Simulation summary

nickel monoxide in Fm-3m
functional: PBE
B0: 194 GPa
lab value: bulk modulus 205 GPa (bunsenite, single crystal, 298 K, adiabatic)

C14 HfAl2 in P63/mmc
functional: HSE06
average volume per atom: 17.1 Å3/atom